Calculated properties

LiSn2BrCl4 in C2/m, #12, V_Br, in the growth limit that most favours this defect / r2SCAN+rVV10 with HSE06 band edges (remark: By its imaginary polar vibration the perfect crystal would distort at 0 K, and these numbers are for the undistorted form) / formation energy in the +1 charge state with the Fermi level at the valence band maximum -1.34 eV / formation energy in the 0 charge state with the Fermi level at the valence band maximum 1.17 eV / formation energy in the -1 charge state with the Fermi level at the valence band maximum 3.24 eV
GaP, interstitial As diffusion, zinc-blende, singly negative / hybrid DFT (HSE06) / migration energy barrier for 3D percolation 1.08 eV
YRhGe2 (103) surface in Immm, #71, YGe2-terminated, with 2 Ge beneath / DFT (r2SCAN) / electron work function 4.02 eV
Ni2Pd5 (001) surface in I4/mmm, #139, Pd-terminated, with Pd and Ni beneath / DFT (r2SCAN) / electron work function 5.11 eV